{"formula": "non-crystalline Ge₂₂Sb₂₂Te₃₂Se₂₄", "xc": "r2SCAN+rVV10", "remark": "a learned potential made the glass", "ρ [g/cm^3]": 5.30}